Simulation summary

Formula & Symmetry & System & Functional & Remark & E_vac − E_VBM [eV] & lab value \\
\hline
tetragonal LiAgSO4 (100) & No. 82 & d_slab = 7.6 Å & DFT-r2SCAN & - & 6.9 & - \\
orthorhombic-I HfO2 & Pbca & (010) surface, 5.0 Å film & HISS+SOC & - & 8.9 & - \\
tetragonal In2PBi (110) & No. 122 & d_slab = 8.9 Å & WC & - & 4.6 & - \\
double perovskite In2MnNiO6 (010) & - & d_slab = 5.3 Å & DFT-HSE06 & - & 7.1 & - \\
orthorhombic TlO4Cl (100) & No. 62 & d_slab = 9.3 Å & DFT (LDA) & - & 7.4 & - \\
rhombohedral CdHg2Zn2Te5 (010) & No. 160 & d_slab = 6.7 Å & DFT-PBEsol & - & 5.1 & - \\
monoclinic VSnS4 & No. 12 & 2D form, 2-layer & HSE06+D3(BJ) & - & 6.7 & - \\
Sb2S3 & - & neutral Sb vacancy (3-fold site) in a sheet, 30-atom cell & r2SCAN+rVV10 & doubtful & 5.8 & - \\
monoclinic manganese(II) carbonate (MnCO3) & No. 13 & (001) surface, d_slab = 11.6 Å & vdW-DF-C09 & not the ground state & 5.3 & - \\
monoclinic CsVS2 (001) & No. 15 & d_slab = 10.3 Å & DFT-r2SCAN & - & 4.2 & - \\
cubic RhBiSe (001) & No. 198 & d_slab = 6.3 Å & DFT-HSE06 & - & 4.6 & - \\
α-PbO2-type stannic oxide (110) & - & d_slab = 3.7 Å & BEEF-vdW & - & 7.9 & SnO2 (P42/mnm): ionisation energy 7.9 eV \\
orthorhombic Cd5S3SeTe (100) & No. 44 & d_slab = 4.3 Å & DFT-r2SCAN & - & 5.5 & - \\
Sc2BiSbTe6 & Pm & sheet, 1 layer & r2SCAN+rVV10 & doubtful & 4.8 & - \\
FeAsSe & P21/c & (010) surface, 5.8 Å film & HISS & - & 5.2 & - \\
Sc2Se2Te & Immm & (100) surface, 7.8 Å film & HSEsol & - & 5.3 & - \\